First-principles data

| compound | symmetry | theory | remark | result |
|---|---|---|---|---|
| InCu | P-6m2 | MACE-MPA-0 (machine-learned potential) | - | V/N 18.5 Å3/atom |
| purple plague (Al2Au) | Fm-3m | PET-OMAD-S (machine-learned potential) | without LO-TO splitting | ω_max(Γ) 260 cm-1 |
| Ti5SiN8 | F-43m | SevenNet-0+D3(BJ) (machine-learned potential) | without LO-TO splitting | ω_max(Γ) 812 cm-1 |
| Hg5SeTe4 | I4/mmm | r²SCAN | - | ΔEf -0.05 eV atom⁻¹ |